DFT results

## tetragonal FeMnO₇Sr₃ in I4mm, #107, O-site N (next to 1 Fe and 1 Mn), site fraction 1/28
DFT-PBEsol results
remark: doubtful
total spin moment per cell: 25.86 μB

## cubic Co₄PdZr in F4̄3m, #216, neutral Pd vacancy, 24-atom supercell
DFT-HSE06 results
density of states within about 0.4 eV of the Fermi energy: 0.374 states/eV per atom
DOS spin polarization near E_F: -5.41 %
total spin moment per cell: 26.07 μB
largest local spin magnetic moment μ_spin: 2.016 μB

## tetragonal Cu₂RhTa in I4̄m2, #119, neutral Ta vacancy, 36-atom supercell, elemental reference states
DFT-r2SCAN results
formation energy E_f: 1.53 eV

## monoclinic LaO₄Sb(001) in C2/c, #15, 6.1 Å slab
r2SCAN+D4 results
VBM depth below vacuum: 5.82 eV

## Cs4RhO4 in I4/m, (100) surface, 4.3 Å film
MACE-MPA-0 (machine-learned potential) results
remark: not the ground state
E_surf: 0.26 J/m2

## tetragonal FePtRh₂ in P4/mmm, #123, neutral Pt vacancy, 32-atom supercell, elemental reference states
SevenNet-0 (machine-learned potential) results
formation energy E_f: 2.06 eV

## hexagonal InNi₆Sn in P6̄m2, #187
DFT (LDA) results
density of states within about 0.4 eV of the Fermi energy: 1.101 states/eV per atom

## tetragonal BaFeP in P4/nmm, #129, neutral Ba vacancy, 24-atom supercell
DFT (LDA) results
density of states within about 0.4 eV of the Fermi energy: 0.786 states/eV per atom